Calculated properties

crystal; space group; system; functional; remark; result
CaSbZr; P4/nmm, tetragonal; -; DFT-PBEsol; -; electron-phonon resistivity at 300 K 22.7 micro-ohm cm
Al4As4InSb; Imm2, orthorhombic; -; sX-LDA; -; calculated band gap 1.25 eV
2H-BaNiO3; P63/mmc; +1.5% biaxial strain in the (10-10) plane, other dimensions held; optB86b-vdW; -; calculated minimum direct energy gap 1.201 eV
AgAuCaGaMg; C2221, orthorhombic; -; PET-OMAD-S (machine-learned potential); -; frequency of the lowest Γ-point optical mode (negative values denote imaginary frequencies) 30.19 cm^-1
Ag6TaNbS8; P-4m2; -; BLYP; -; conduction-band effective mass 1.46 mₑ
Al2Ru; Fddd, orthorhombic; +1.5% uniaxial strain along [010]; mBEEF; -; cell volume per atom 13.7 Å3/atom
Cl2Cs3N6Rb; P4, tetragonal; -; DFT-PBEsol; doubtful; directional harmonic mean hole mass ⟨1/mh*⟩⁻¹ 2.565 mₑ
NaSeTeY; I212121, orthorhombic; -; DFT (r2SCAN); -; calculated band gap 2.65 eV